DFT results

Formula  Case  Method  Remark  Apparent activation barrier, referenced to the gas-phase reactant [eV]
reaction Ru(C2H5)Cp(CO)2* → Ru(C2H5)Cp(CO)* + CO* on Ru(0001) precovered with 5.0 C2H5 per nm²  in-plane cell area 1.59 nm²  optB88-vdW//rev-vdW-DF2  the same calculation in rev-vdW-DF2 missed its lab check on clean surfaces' barriers; the layer rearranges into a higher form than its reference, and a lower one may exist; the search may have missed a lower arrangement of the layer; any barrier to entering the layer is left out  -0.65
elementary step RhF6* → RhF5* + F* on B-covered Rh(111) with 23.8 preadsorbed B atoms per nm²  in-plane cell area 1.01 nm²  rev-vdW-DF2  this method missed its lab check on clean surfaces' barriers; the layer has a lower arrangement that the search missed; the surface itself rearranges; counts from the reactant's rearranged layer  -7.23